We ran r²SCAN+rVV10 on orthorhombic BaSrMgP2 [Cmc21] and found that its E(VB) − E(VB−1) is 0.09 eV.